{"compound": "Mg₂Ti₃Ag", "space_group": "P4/mmm", "method": "r2SCAN", "remark": "doubtful", "magnetic moment [μ_B/atom]": 0.23}